When B₆AsN₅ (P31m, no. 157) is calculated with PET-OMAD-S (machine-learned potential), the Voigt–Reuss–Hill shear modulus is 259.1 GPa, the Hill-averaged Young's modulus is 595.5 GPa, the maximum zone-centre vibrational frequency of the computational cell is 1033 1/cm, the ΔE_mix vs. P63mc BN and P63mc BAs is 416.0 meV/atom, the Poisson's ratio νH in the Hill approximation is 0.149 and the Vickers hardness HV from an empirical formula is 39.13 GPa.
We ran PET-OMat-S (machine-learned potential) on Au₂AgZn (P4/mmm, no. 123) (at 6 GPa) (remark: without LO-TO splitting) and found that its highest phonon wavenumber at q = 0 (without LO–TO splitting) is 180 1/cm.
We ran HSE on AgBO2 (C2/m) and found that its calculated Eg is 3.30 eV.
We ran HSE on AlRhNiZn (Imm2, no. 44) and found that its average volume per atom is 12.6 Å³ per atom.
When HZO (I4₁/a, no. 88) is calculated with PET-MAD-S 1.6 (machine-learned potential), the average volume per atom is 11.2 Å³ per atom.
We ran r²SCAN on ScInAl2N4 (C2/m) (+0.8% biaxial strain in the (100) plane) and found that its calculated lowest direct band-gap energy E_dir is 2.536 eV.
When NiCu₂Pt (P4/mmm, no. 123) (on the lattice of NiCu2In) is calculated with r²SCAN, the mean nearest-neighbour distance is 2.620 Å and the average distance from the Pt site to its 12 nearest neighbors is 2.666 Å.
When TiTaW₂ (Pmmm, no. 47) is calculated with MS-PBEl, the electronic density of states near the Fermi level (within about 0.2 eV) is 1.200 states/eV per atom and the average Fermi velocity is 4.589 10⁵ m/s.